Simulation summary

r2SCAN meta-GGA predicts that an O atom (bonded to 2 In and 2 Zn; 3.13 Å from the defect) at interstitial H (charge -1; as a hydroxyl; nearest metals In at 2.6 Å, In at 2.7 Å, In at 2.8 Å, Zn at 3.2 Å and In at 3.2 Å) in non-crystalline In–Ga–Zn oxide with [In]:[Ga]:[Zn] = 4:1:1 (remark: not checked against measurements; a learned potential made the glass; it may ionize in a larger cell; metals trap two of the electrons, and in HSE06 such forms are almost never as stable as charge +1; without the cell's charged background, about 0.2 eV higher per unit of positive charge; with the core hole its sign may differ) has an initial-state O 1s core-level shift (CLS) from the mean O binding energy in the defect-free film of 0.27 eV and a defect-induced initial-state shift in the O 1s binding energy of the same atom of 0.09 eV. r2SCAN meta-GGA predicts that an O atom (bonded to 3 Ga; 3.45 Å from the defect) at an O vacancy (charge 0; the missing O was bonded to 3 Ga; nearest metals Ga at 1.5 Å, Ga at 1.6 Å, Ga at 2.3 Å, Ga at 3.4 Å and Ga at 3.4 Å) in amorphous gallium zinc oxide with an atomic Ga:Zn ratio of 5:1 (remark: not checked against measurements; a learned potential made the glass; with the core hole its sign may differ) has an initial-state O 1s core-level shift (CLS) from the mean O binding energy in the defect-free film of -0.60 eV and a defect-induced initial-state shift in the O 1s binding energy of the same atom of -0.02 eV. r2SCAN meta-GGA gives an O atom (bonded to 1 Ga and 2 Zn; 2.74 Å from the defect) at an O vacancy holding one H (charge +1; as H on metal; the missing O was bonded to 2 Ga and 1 Zn; nearest metals Ga at 1.5 Å, Ga at 2.1 Å, Zn at 2.3 Å, Ga at 3.3 Å and Ga at 3.4 Å) in amorphous Ga-Zn oxide (Ga:Zn = 1:1) (remark: not checked against measurements; a learned potential made the glass; without the cell's charged background, about 0.2 eV higher per unit of positive charge; with the core hole its sign may differ) an initial-state O 1s core-level shift (CLS) from the mean O binding energy in the defect-free film of -0.33 eV and a defect-induced initial-state shift in the O 1s binding energy of the same atom of 0.03 eV. r2SCAN meta-GGA predicts that an O atom (bonded to 1 In and 2 Ga; 2.95 Å from the defect) at an O vacancy (charge 0; the missing O was bonded to 1 In and 2 Ga; nearest metals In at 1.4 Å, Ga at 1.5 Å, Ga at 2.5 Å, In at 3.4 Å and Ga at 3.6 Å) in amorphous indium gallium oxide with an atomic In:Ga ratio of 1:5 (remark: not checked against measurements; a learned potential made the glass; with the core hole its sign may differ) has an initial-state O 1s core-level shift (CLS) from the mean O binding energy in the defect-free film of 0.25 eV and a defect-induced initial-state shift in the O 1s binding energy of the same atom of 0.00 eV. r2SCAN meta-GGA predicts that an O atom (bonded to 3 In and 1 Zn; 3.11 Å from the defect) at an O vacancy with one H 4.0 Å away (charge -1; as H on metal; the missing O was bonded to 2 In and 2 Zn; the metals nearest to the vacant site are In at 1.3 Å, In at 1.7 Å, In at 2.8 Å, Zn at 3.8 Å and Ga at 3.8 Å) in non-crystalline In–Ga–Zn oxide with [In]:[Ga]:[Zn] = 3:1:2 (remark: not checked against measurements; a learned potential made the glass; metals trap two of the electrons, and in HSE06 such forms are almost never as stable as charge +1; without the cell's charged background, about 0.2 eV higher per unit of positive charge; with the core hole its sign may differ) has an initial-state O 1s core-level shift (CLS) from the mean O binding energy in the defect-free film of -0.21 eV and a defect-induced initial-state shift in the O 1s binding energy of the same atom of -0.14 eV. r2SCAN meta-GGA gives an O atom (bonded to 3 In; 3.57 Å from the defect) at an O vacancy holding one H (charge +1; as H on metal; the missing O was bonded to 3 In and 1 Zn; nearest metals In at 2.0 Å, Zn at 2.2 Å, In at 2.2 Å, In at 2.7 Å and Zn at 3.3 Å) in amorphous indium zinc oxide with an atomic In:Zn ratio of 2:1 (remark: not checked against measurements; a learned potential made the glass; without the cell's charged background, about 0.2 eV higher per unit of positive charge; with the core hole its sign may differ) an initial-state O 1s core-level shift (CLS) from the mean O binding energy in the defect-free film of -0.23 eV and a defect-induced initial-state shift in the O 1s binding energy of the same atom of -0.05 eV. r2SCAN meta-GGA predicts that an O atom (bonded to 4 Zn; 3.35 Å from the defect) at an O vacancy (charge 0; the missing O was bonded to 1 In and 2 Zn; nearest metals Zn at 1.4 Å, Zn at 1.7 Å, In at 1.9 Å, Zn at 3.4 Å and Zn at 3.5 Å) in amorphous indium zinc oxide with an atomic In:Zn ratio of 1:1 (remark: not checked against measurements; a learned potential made the glass; with the core hole its sign may differ) has an initial-state O 1s core-level shift (CLS) from the mean O binding energy in the defect-free film of 0.06 eV and a defect-induced initial-state shift in the O 1s binding energy of the same atom of 0.00 eV. r2SCAN meta-GGA gives an O atom (bonded to 2 Ga and 1 Zn; to 1 Ga and 2 Zn without the defect; 3.64 Å from the defect) at an O vacancy holding one H (charge +1; as H on metal; the missing O was bonded to 1 In, 1 Ga and 1 Zn; nearest metals Zn at 1.9 Å, In at 2.2 Å, In at 3.0 Å, Zn at 3.1 Å and Zn at 3.1 Å) in non-crystalline In–Ga–Zn oxide with [In]:[Ga]:[Zn] = 2:1:3 (remark: not checked against measurements; a learned potential made the glass; includes a lasting rearrangement of the glass; without the cell's charged background, about 0.2 eV higher per unit of positive charge; with the core hole its sign may differ) an initial-state O 1s core-level shift (CLS) from the mean O binding energy in the defect-free film of 0.42 eV and a defect-induced initial-state shift in the O 1s binding energy of the same atom of 0.64 eV. r2SCAN meta-GGA gives an O atom (neighbours Ga at 1.86 Å (which has 4 O), Ga at 1.95 Å (6 O), In at 2.09 Å (6 O); 2.39 Å from the defect) at interstitial H (charge -1; as H on metal; nearest metals Ga at 1.5 Å, In at 2.0 Å, In at 2.8 Å, Ga at 3.1 Å and In at 3.5 Å) in amorphous indium gallium oxide with an atomic In:Ga ratio of 1:1 (remark: not checked against measurements; a learned potential made the glass; usually not the lowest form at this charge; without the cell's charged background, about 0.2 eV higher per unit of positive charge; with the core hole its sign may differ) an initial-state O 1s core-level shift (CLS) from the mean O binding energy in the defect-free film of -0.72 eV and a defect-induced initial-state shift in the O 1s binding energy of the same atom of -0.81 eV. r2SCAN meta-GGA gives an O atom (bonded to 2 In and 2 Zn; 2.99 Å from the defect) at an O vacancy with one H 3.0 Å away (charge -1; as H on metal; the missing O was bonded to 1 Ga and 2 Zn; the metals nearest to the vacant site are Ga at 1.6 Å, Zn at 1.7 Å, Zn at 2.0 Å, Zn at 3.0 Å and Zn at 3.2 Å) in non-crystalline In–Ga–Zn oxide with [In]:[Ga]:[Zn] = 5:1:3 (remark: not checked against measurements; a learned potential made the glass; it may ionize in a larger cell; metals trap two of the electrons, and in HSE06 such forms are almost never as stable as charge +1; without the cell's charged background, about 0.2 eV higher per unit of positive charge; with the core hole its sign may differ) an initial-state O 1s core-level shift (CLS) from the mean O binding energy in the defect-free film of 0.16 eV and a defect-induced initial-state shift in the O 1s binding energy of the same atom of -0.09 eV. r2SCAN meta-GGA predicts that an O atom (neighbours Ga at 1.84 Å (which has 4 O), Ga at 1.90 Å (4 O), In at 2.11 Å (5 O); 2.45 Å from the defect) at an O vacancy (charge +2; the missing O was bonded to 2 In and 2 Ga; nearest metals Ga at 2.3 Å, In at 2.4 Å, Ga at 2.4 Å, In at 2.4 Å and Ga at 3.3 Å) in amorphous indium gallium oxide with an atomic In:Ga ratio of 1:2 (remark: not checked against measurements; a learned potential made the glass; without the cell's charged background, about 0.2 eV higher per unit of positive charge; with the core hole its sign may differ) has an initial-state O 1s core-level shift (CLS) from the mean O binding energy in the defect-free film of 0.39 eV and a defect-induced initial-state shift in the O 1s binding energy of the same atom of 0.85 eV. r2SCAN meta-GGA predicts that an O atom (bonded to 2 Ga and 1 Zn; 3.46 Å from the defect) at an O vacancy holding one H (charge -1; as H on metal; the missing O was bonded to 2 Ga and 1 Zn; nearest metals Ga at 1.4 Å, Zn at 1.8 Å, Ga at 2.2 Å, Ga at 3.1 Å and Ga at 3.2 Å) in amorphous Ga-Zn oxide (Ga:Zn = 2:1) (remark: not checked against measurements; a learned potential made the glass; metals trap two of the electrons; without the cell's charged background, about 0.2 eV higher per unit of positive charge; with the core hole its sign may differ) has an initial-state O 1s core-level shift (CLS) from the mean O binding energy in the defect-free film of -0.23 eV and a defect-induced initial-state shift in the O 1s binding energy of the same atom of 0.10 eV. r2SCAN meta-GGA gives an O atom (bonded to 1 In, 1 Ga and 1 Zn; to 1 In, 1 Ga and 2 Zn without the defect; 2.70 Å from the defect) at an O vacancy (charge 0; the missing O was bonded to 1 In, 1 Ga and 1 Zn; nearest metals Ga at 1.7 Å, Zn at 1.8 Å, Zn at 2.6 Å, In at 2.9 Å and Ga at 3.7 Å) in non-crystalline In–Ga–Zn oxide with [In]:[Ga]:[Zn] = 2:1:2 (remark: not checked against measurements; a learned potential made the glass; with the core hole its sign may differ) an initial-state O 1s core-level shift (CLS) from the mean O binding energy in the defect-free film of -0.12 eV and a defect-induced initial-state shift in the O 1s binding energy of the same atom of 0.10 eV. r2SCAN meta-GGA gives an O atom (bonded to 1 In and 2 Zn; to 2 In and 2 Zn without the defect; 3.30 Å from the defect) at an O vacancy (charge 0; the missing O was bonded to 2 In and 2 Zn; nearest metals In at 1.7 Å, Zn at 1.7 Å, In at 2.4 Å, Zn at 2.7 Å and Zn at 3.1 Å) in non-crystalline In–Ga–Zn oxide with [In]:[Ga]:[Zn] = 5:1:6 (remark: not checked against measurements; a learned potential made the glass; with the core hole its sign may differ) an initial-state O 1s core-level shift (CLS) from the mean O binding energy in the defect-free film of -0.38 eV and a defect-induced initial-state shift in the O 1s binding energy of the same atom of -0.40 eV. r2SCAN meta-GGA gives an O atom (bonded to 1 In and 3 Zn; 3.32 Å from the defect) at an O vacancy (charge +2; the missing O was bonded to 4 Zn; nearest metals Zn at 1.8 Å, Zn at 1.9 Å, Zn at 2.0 Å, Zn at 2.1 Å and Zn at 3.0 Å) in amorphous indium zinc oxide with an atomic In:Zn ratio of 1:3 (remark: not checked against measurements; a learned potential made the glass; without the cell's charged background, about 0.2 eV higher per unit of positive charge; with the core hole its sign may differ) an initial-state O 1s core-level shift (CLS) from the mean O binding energy in the defect-free film of 0.30 eV and a defect-induced initial-state shift in the O 1s binding energy of the same atom of 0.21 eV. r2SCAN meta-GGA gives an O atom (bonded to 2 In and 2 Zn; 2.98 Å from the defect) at an O vacancy (charge +2; the missing O was bonded to 2 In and 2 Zn; nearest metals Zn at 2.2 Å, In at 2.5 Å, Zn at 2.6 Å, In at 2.6 Å and Zn at 3.3 Å) in amorphous In-Zn oxide (In:Zn = 1:2) (remark: not checked against measurements; a learned potential made the glass; without the cell's charged background, about 0.2 eV higher per unit of positive charge; with the core hole its sign may differ) an initial-state O 1s core-level shift (CLS) from the mean O binding energy in the defect-free film of 0.48 eV and a defect-induced initial-state shift in the O 1s binding energy of the same atom of 0.16 eV. r2SCAN meta-GGA gives an O atom (bonded to 2 In and 2 Ga; 3.87 Å from the defect) at an O vacancy with one H 2.0 Å away (charge -1; as H on metal; the missing O was bonded to 3 In and 1 Ga; the metals nearest to the vacant site are Ga at 1.8 Å, In at 1.8 Å, In at 2.2 Å, In at 2.4 Å and Ga at 3.8 Å) in non-crystalline In–Ga–Zn oxide with [In]:[Ga]:[Zn] = 3:2:1 (remark: not checked against measurements; a learned potential made the glass; it may ionize in a larger cell; metals trap two of the electrons, and in HSE06 such forms are almost never as stable as charge +1; without the cell's charged background, about 0.2 eV higher per unit of positive charge; with the core hole its sign may differ) an initial-state O 1s core-level shift (CLS) from the mean O binding energy in the defect-free film of 0.32 eV and a defect-induced initial-state shift in the O 1s binding energy of the same atom of -0.11 eV. r2SCAN meta-GGA predicts that an O atom (bonded to 1 In, 1 Ga and 1 Zn; 3.77 Å from the defect) at an O vacancy holding two H (charge 0; as two H on metals; the missing O was bonded to 1 In and 3 Zn; nearest metals Zn at 1.8 Å, In at 1.9 Å, Zn at 2.0 Å, Zn at 3.2 Å and Zn at 3.2 Å) in low-density amorphous InGaZnO4 (4.75 g/cm³) (remark: not checked against measurements; a learned potential made the glass; includes a lasting rearrangement of the glass; with the core hole its sign may differ) has an initial-state O 1s core-level shift (CLS) from the mean O binding energy in the defect-free film of 0.34 eV and a defect-induced initial-state shift in the O 1s binding energy of the same atom of -0.14 eV. r2SCAN meta-GGA gives an O atom (bonded to 2 In and 1 Ga; 3.72 Å from the defect) at interstitial H (charge +1; as a hydroxyl; nearest metals Ga at 2.4 Å, In at 2.6 Å, In at 2.7 Å, In at 2.8 Å and In at 3.1 Å) in amorphous In-Ga oxide (In:Ga = 3:1) (remark: not checked against measurements; a learned potential made the glass; without the cell's charged background, about 0.2 eV higher per unit of positive charge; with the core hole its sign may differ) an initial-state O 1s core-level shift (CLS) from the mean O binding energy in the defect-free film of 0.69 eV and a defect-induced initial-state shift in the O 1s binding energy of the same atom of 0.34 eV. r2SCAN meta-GGA predicts that an O atom (bonded to 1 In and 2 Ga; to 2 In and 2 Ga without the defect; 3.60 Å from the defect) at interstitial H (charge -1; as H on metal; nearest metals In at 1.8 Å, Ga at 1.9 Å, In at 2.5 Å, Zn at 2.6 Å and In at 3.2 Å) in non-crystalline In–Ga–Zn oxide with [In]:[Ga]:[Zn] = 2:3:1 (remark: not checked against measurements; a learned potential made the glass; usually not the lowest form at this charge; without the cell's charged background, about 0.2 eV higher per unit of positive charge; with the core hole its sign may differ) has an initial-state O 1s core-level shift (CLS) from the mean O binding energy in the defect-free film of -0.45 eV and a defect-induced initial-state shift in the O 1s binding energy of the same atom of 0.13 eV. r2SCAN meta-GGA predicts that an O atom (bonded to 1 In and 2 Ga; to 1 In and 3 Ga without the defect; 3.07 Å from the defect) at an O vacancy holding one H (charge -1; as H on metal; the missing O was bonded to 1 In, 1 Ga and 1 Zn; nearest metals Ga at 1.7 Å, In at 2.0 Å, Zn at 2.2 Å, Ga at 3.2 Å and Ga at 3.7 Å) in amorphous In-Ga-Zn oxide (In:Ga:Zn = 1:4:1) (remark: not checked against measurements; a learned potential made the glass; metals trap two of the electrons, and in HSE06 such forms are almost never as stable as charge +1; without the cell's charged background, about 0.2 eV higher per unit of positive charge; with the core hole its sign may differ) has an initial-state O 1s core-level shift (CLS) from the mean O binding energy in the defect-free film of 0.44 eV and a defect-induced initial-state shift in the O 1s binding energy of the same atom of 0.25 eV. r2SCAN meta-GGA predicts that an O atom (bonded to 4 In; 3.91 Å from the defect) at an O vacancy holding two H (charge 0; as two H on metals; the missing O was bonded to 3 In; nearest metals In at 1.8 Å, In at 2.2 Å, In at 2.3 Å, In at 3.1 Å and In at 3.3 Å) in amorphous indium zinc oxide with an atomic In:Zn ratio of 5:1 (remark: not checked against measurements; a learned potential made the glass; includes a lasting rearrangement of the glass; with the core hole its sign may differ) has an initial-state O 1s core-level shift (CLS) from the mean O binding energy in the defect-free film of 0.20 eV and a defect-induced initial-state shift in the O 1s binding energy of the same atom of 0.01 eV. r2SCAN meta-GGA predicts that an O atom (bonded to 4 Zn; 3.20 Å from the defect) at an O vacancy holding two H (charge +2; as one H on metal and a hydroxyl; the missing O was bonded to 4 Zn; nearest metals Zn at 1.9 Å, Zn at 1.9 Å, Zn at 2.3 Å, Zn at 2.9 Å and Zn at 3.1 Å) in amorphous gallium zinc oxide with an atomic Ga:Zn ratio of 1:5 (remark: not checked against measurements; a learned potential made the glass; without the cell's charged background, about 0.2 eV higher per unit of positive charge; with the core hole its sign may differ) has an initial-state O 1s core-level shift (CLS) from the mean O binding energy in the defect-free film of 0.01 eV and a defect-induced initial-state shift in the O 1s binding energy of the same atom of 0.00 eV. r2SCAN meta-GGA gives an O atom (bonded to 4 Zn; 2.94 Å from the defect) at an O vacancy holding one H (charge +1; as H on metal; the missing O was bonded to 4 Zn; nearest metals Zn at 1.9 Å, Zn at 2.0 Å, Zn at 2.2 Å, Zn at 2.3 Å and Zn at 2.7 Å) in amorphous In-Zn oxide (In:Zn = 1:5) (remark: not checked against measurements; a learned potential made the glass; without the cell's charged background, about 0.2 eV higher per unit of positive charge; with the core hole its sign may differ) an initial-state O 1s core-level shift (CLS) from the mean O binding energy in the defect-free film of 0.16 eV and a defect-induced initial-state shift in the O 1s binding energy of the same atom of 0.19 eV. r2SCAN meta-GGA gives an O atom (bonded to 3 In and 1 Ga; to 2 In and 1 Ga without the defect; 2.82 Å from the defect) at an O vacancy holding one H (charge +1; as H on metal; the missing O was bonded to 2 In and 2 Ga; nearest metals In at 1.9 Å, Ga at 2.0 Å, In at 2.1 Å, Ga at 2.9 Å and Ga at 3.6 Å) in amorphous indium gallium oxide with an atomic In:Ga ratio of 2:1 (remark: not checked against measurements; a learned potential made the glass; includes a lasting rearrangement of the glass; without the cell's charged background, about 0.2 eV higher per unit of positive charge; with the core hole its sign may differ) an initial-state O 1s core-level shift (CLS) from the mean O binding energy in the defect-free film of -0.12 eV and a defect-induced initial-state shift in the O 1s binding energy of the same atom of 0.07 eV. r2SCAN meta-GGA gives an O atom (bonded to 1 In, 2 Ga and 1 Zn; 2.91 Å from the defect) at interstitial H (charge +1; as a hydroxyl; nearest metals Ga at 2.3 Å, Ga at 2.4 Å, In at 2.8 Å, Ga at 2.9 Å and In at 3.0 Å) in non-crystalline In–Ga–Zn oxide with [In]:[Ga]:[Zn] = 1:2:1 (remark: not checked against measurements; a learned potential made the glass; includes a lasting rearrangement of the glass; without the cell's charged background, about 0.2 eV higher per unit of positive charge; with the core hole its sign may differ) an initial-state O 1s core-level shift (CLS) from the mean O binding energy in the defect-free film of -0.28 eV and a defect-induced initial-state shift in the O 1s binding energy of the same atom of -0.01 eV. r2SCAN meta-GGA predicts that an O atom (bonded to 1 Ga and 2 Zn; 1.69 Å from the defect) at interstitial H (charge +1; as a hydroxyl; nearest metals Zn at 2.4 Å, Ga at 2.4 Å, Zn at 2.6 Å, In at 2.7 Å and Ga at 2.8 Å) in non-crystalline In–Ga–Zn oxide with [In]:[Ga]:[Zn] = 1:1:4 (remark: not checked against measurements; a learned potential made the glass; includes a lasting rearrangement of the glass; without the cell's charged background, about 0.2 eV higher per unit of positive charge; with the core hole its sign may differ) has an initial-state O 1s core-level shift (CLS) from the mean O binding energy in the defect-free film of 0.57 eV and a defect-induced initial-state shift in the O 1s binding energy of the same atom of 0.62 eV. r2SCAN meta-GGA predicts that an O atom (of a hydroxyl; neighbours In at 2.10 Å (which has 5 O), In at 2.27 Å (6 O); H at 0.981 Å; 0.98 Å from the defect) at interstitial H (charge +1; as a hydroxyl; nearest metals In at 2.6 Å, In at 2.6 Å, In at 2.6 Å, In at 2.7 Å and In at 2.8 Å) in amorphous In2O3 (remark: not checked against measurements; a learned potential made the glass; without the cell's charged background, about 0.2 eV higher per unit of positive charge; with the core hole its sign may differ) has an initial-state O 1s core-level shift (CLS) from the mean O binding energy in the defect-free film of 0.56 eV and a defect-induced initial-state shift in the O 1s binding energy of the same atom of 0.92 eV. r2SCAN meta-GGA predicts that an O atom (neighbours Zn at 1.96 Å (which has 3 O), Ga at 2.03 Å (3 O), In at 2.13 Å (5 O), Zn at 2.19 Å (4 O); 2.96 Å from the defect) at an O vacancy (charge 0; the missing O was bonded to 2 In, 1 Ga and 1 Zn; nearest metals Ga at 1.6 Å, In at 1.9 Å, Zn at 2.3 Å, In at 2.7 Å and Ga at 3.0 Å) in non-crystalline In–Ga–Zn oxide with [In]:[Ga]:[Zn] = 1:1:2 (remark: not checked against measurements; a learned potential made the glass; includes a lasting rearrangement of the glass; with the core hole its sign may differ) has an initial-state O 1s core-level shift (CLS) from the mean O binding energy in the defect-free film of 0.54 eV and a defect-induced initial-state shift in the O 1s binding energy of the same atom of 0.49 eV. r2SCAN meta-GGA gives an O atom (bonded to 2 In and 1 Zn; to 3 In and 1 Zn without the defect; 3.90 Å from the defect) at an O vacancy holding one H (charge +1; as H on metal; the missing O was bonded to 3 In and 1 Zn; nearest metals In at 2.2 Å, In at 2.3 Å, Zn at 2.7 Å, In at 2.7 Å and Zn at 3.6 Å) in non-crystalline In–Ga–Zn oxide with [In]:[Ga]:[Zn] = 10:1:1 (remark: not checked against measurements; a learned potential made the glass; without the cell's charged background, about 0.2 eV higher per unit of positive charge; with the core hole its sign may differ) an initial-state O 1s core-level shift (CLS) from the mean O binding energy in the defect-free film of -0.16 eV and a defect-induced initial-state shift in the O 1s binding energy of the same atom of -0.29 eV. r2SCAN meta-GGA gives an O atom (bonded to 2 In and 2 Zn; to 2 In and 1 Zn without the defect; 2.66 Å from the defect) at an O vacancy with one H 3.4 Å away (charge -1; as H on metal; the missing O was bonded to 3 In and 1 Zn; the metals nearest to the vacant site are Ga at 1.6 Å, In at 1.7 Å, In at 2.4 Å, Zn at 3.0 Å and In at 3.6 Å) in non-crystalline In–Ga–Zn oxide with [In]:[Ga]:[Zn] = 2:1:1 (remark: not checked against measurements; a learned potential made the glass; metals trap two of the electrons, and in HSE06 such forms are almost never as stable as charge +1; without the cell's charged background, about 0.2 eV higher per unit of positive charge; with the core hole its sign may differ) an initial-state O 1s core-level shift (CLS) from the mean O binding energy in the defect-free film of -0.63 eV and a defect-induced initial-state shift in the O 1s binding energy of the same atom of 0.10 eV. r2SCAN meta-GGA predicts that an O atom (bonded to 1 In, 1 Ga and 1 Zn; 3.35 Å from the defect) at interstitial H (charge -1; as H on metal; nearest metals Ga at 1.8 Å, In at 1.9 Å, Ga at 3.1 Å, Ga at 3.3 Å and Ga at 3.3 Å) in non-crystalline In–Ga–Zn oxide with [In]:[Ga]:[Zn] = 1:3:2 (remark: not checked against measurements; a learned potential made the glass; usually not the lowest form at this charge; includes a lasting rearrangement of the glass; without the cell's charged background, about 0.2 eV higher per unit of positive charge; with the core hole its sign may differ) has an initial-state O 1s core-level shift (CLS) from the mean O binding energy in the defect-free film of -0.17 eV and a defect-induced initial-state shift in the O 1s binding energy of the same atom of 0.07 eV.